DFT results

Calculations on a 3-atom Al cluster on the bare TiN(100) surface (no reaction with the surface) with PBEsol (remark: the same calculation in r2SCAN+rVV10 missed its lab check) yield an energy of the heaped or upright form less the flat-lying form of 1.05 eV.